Computed values

Q: What does RPBE give for Y2Sc3InN6 [P3m1] (remark: doubtful: it includes the strain energy of another functional's geometry)?
A: The E$_f$ is -1.25 eV/atom.

Q: What does MACE-MPA-0 (machine-learned potential) give for ordered Cd$_{0.4}$Hg$_{0.6}$Se$_{0.6}$Te$_{0.4}$ [R3m, No. 160]?
A: The E$_f$ is -0.34 eV/atom.

In the lab, GeSb2Te4 (layered tetradymite-like, R-3m) shows a formation enthalpy of -79.14 kJ/mol (298 K, silver-saturated, extrapolated from 455-505 K, EMF of galvanic cells).
Q: What does PBEsol give for GeSb$_2$Te$_4$ [I-4m2, No. 119]?
A: The E$_f$ is -0.01 eV/atom.

Q: What does PBEsol give for Ni$_2$Ag$_3$Cu$_2$Ga [Pmmm, No. 47] (remark: doubtful: it includes the strain energy of another functional's geometry)?
A: The E$_f$ is 0.04 eV/atom.

Q: What does PBE give for LuTaO4 [I-4m2] (remark: doubtful: it includes the strain energy of another functional's geometry)?
A: The E$_f$ is -3.12 eV/atom.

Task: estimate the PET-OMat-S (machine-learned potential) result for Cd4HgSe5 [R3m].
Answer: E$_f$ -0.54 eV/atom

Q: What does LDA give for CsTlFBr [P4mm, No. 99]?
A: The E$_f$ is -1.87 eV/atom.

Task: estimate the PBEsol result for ordered Hf$_{0.75}$Zr$_{0.25}$O$_2$ [P2/m, No. 10].
Answer: E$_f$ -3.60 eV/atom